Simulation summary

At the r2SCAN+rVV10 level, gallium- and scandium-doped Pca2_1 ZrO₂ with the two dopants on 3.12% and 3.12% of the cation sites respectively and 1.56% of the O sites vacant for charge compensation (zero stress, one Zr₃₀GaScO₆₃ SQS supercell, coherent switching path through the t-phase) shows a mean distance moved by the anions relative to the cations of 0.507 angstrom and an effective charge of an anion over its travel of -1.98 e.
At the r2SCAN+rVV10 level, Pca2₁ Hf₀.₂₅Zr₀.₇₅O₂ with 6.25% Ce on the cation sites (cell relaxed to zero stress, single Zr₂₃Hf₇Ce₂O₆₄ SQS, all units switched together through Pbcm, oxygen penetrating the cation planes) shows a mean distance moved by the anions relative to the cations of 0.715 angstrom and an effective charge of an anion over its travel of -2.03 e.